DFT results

## Rb₂Pt₃S₄ (space group Fmmm), point defect P_S
DFT-HSE06 results
(+1/0) donor level above the valence band: 0.16 eV
(+1/0) donor level below the conduction band: 2.20 eV
(0/-1) acceptor level above the valence band: 0.78 eV
(0/-1) acceptor level below the conduction band: 1.59 eV

## Ag0.5Cu0.5GaO2 (space group R-3m), random alloy
DFT-HSE06 results
computed SOC-corrected band gap: 2.13 eV
computed minimum of Ec(k) − Ev(k) over the k-points evaluated: 4.30 eV
computed bandgap bowing coefficient b: 0.47 eV

## petedunnite (CaZnSi2O6) (space group C2/c), interstitial H, in the growth that favours it most
r2SCAN with HSE06 band edges results
E_form (EF at midgap): 1.22 eV

## CsK₂Sc(PO₄)₂ (space group P3̄m1), (101̄0) surface plane, terminated by K (out of KPO), with O, PO (out of KPO) and 2 O beneath
DFT-r2SCAN results
outward relaxation of surface K atoms relative to the slab center: 0.16 angstrom

## Y2Ge3 (space group Immm), (101) surface, ending in Ge over Y
DFT-r2SCAN results
workfunction: 3.96 eV

## zinc-blende AlSb, point defect Sbᵢ
DFT-HSE06 results
(+3/+1) transition level above the valence band: 0.20 eV
(+3/+1) transition level below the conduction band: 1.56 eV
(+1/0) donor level above the valence band: 0.72 eV
(+1/0) donor level below the conduction band: 1.04 eV
(0/-1) acceptor level above the valence band: 0.91 eV
(0/-1) acceptor level below the conduction band: 0.86 eV

## ErNiSn (space group Pnma), (100) surface, ending in Er over NiSn
DFT-r2SCAN results
workfunction: 2.73 eV

## TiNb₃O₆ (space group R3̄), point defect C_O, site 18f at 0.03 0.21 0.67, in the growth that favours it most
r2SCAN with HSE06 band edges results
E_form (EF at midgap): 2.61 eV

## BaBiO(BO₃) (space group Pnma), neutral point defect V_Ba, Ba-rich
DFT-r2SCAN results
energy of formation: 9.68 eV

## Ba₂ScO₃F (space group I4mm), point defect V_Ba, site 2a at 0 0 0
DFT-HSE06 results
(0/-1) acceptor level above the valence band: 0.62 eV
(0/-1) acceptor level below the conduction band: 4.42 eV
(-1/-2) double acceptor level above the valence band: 0.65 eV
(-1/-2) double acceptor level below the conduction band: 4.39 eV

## olivine-type MgAl₂S₄, (100) surface plane, Mg-terminated, with 2 S beneath, from the bulk band edges
DFT-r2SCAN results
ionisation energy: 6.95 eV

## ordered Sr₁.₅Ca₀.₅MnO₄ (space group P4mm), (110) surface plane, terminated by a half layer of O, with Sr₃CaMn₂O₄ beneath
r2SCAN+U results
sphere-integrated magnetic moment of the topmost manganese atoms: 2.39 μB